Q: What does r2SCAN0 give for Bi₂Ba₃TeO₉ in #165?
A: The enthalpy of formation is -2.1 eV/atom.

Q: What does HSE give for gamma-PbCsI₃ (r2SCAN+rVV10 optimized structure)?
A: The theoretical energy band gap is 2.3 eV.